Simulation summary

compound, symmetry, method, specific surface energy [J m⁻²]
(100) Zr₃SnC surface, "Pm3̄m, no. 221", r2SCAN, 1.33
(110) double perovskite Sr₂AlNbO₆ surface, -, r2SCAN, 1.46